Simulation summary

* CdZn$_{2}$SSe$_{2}$ [Cm, monoclinic]: HSE06 calculated E$_{gap}$ 2.07 eV
* Zr3RuZn2 [P-3m1]: HSE06 calculated E$_{gap}$ 0.00 eV